DFT results

Calculations on sodium-doped SnSe with a dopant concentration of 10^18.2 cm⁻³, grown at 310 °C and anion share 1 with VASP (PBEsol with hybrid band edges) (remark: an upper limit) yield a log10 of the compensating charge density in cm⁻³ of 12. With HSE (33% exact exchange) defect energies in mass action, we obtain for sodium-doped SnS with a dopant concentration of 10^18.3 cm⁻³, grown at 350 °C and anion share 1 (remark: an upper limit) a log10 of the compensating charge density in cm⁻³ of 12. Calculations on GaAs–GaSb alloy (50% GaSb) doped with Zn to 10^19.5 cm⁻³ and grown at 550 °C at anion share 0.3 with our DFT code (r2SCAN) (remark: an upper limit) yield a log10 of the compensating charge density in cm⁻³ of 12. With VASP (PBEsol), we obtain for germanium containing 10^19.6 gallium atoms per cm³ and grown at 750 °C (remark: an upper limit) a log10 of the compensating charge density in cm⁻³ of 12. With VASP (PBEsol with hybrid band edges), we obtain for SnO grown in a hydrogen ambient (10^−2.5 bar, 325 °C, anion share 1) with Na at a doping level of 10^18.15 cm⁻³ and given a post-growth anneal at 275 °C (remark: hydrogen from H2 or its compound with the anion, whichever gives it the lower chemical potential; an upper limit) a log10 of the compensating charge density in cm⁻³ of 12. Calculations on Be-doped diamond (C) grown at 1600 °C with a dopant concentration of 10^18.5 cm⁻³ with our DFT code (r2SCAN) (remark: an upper limit) yield a log10 of the compensating charge density in cm⁻³ of 12.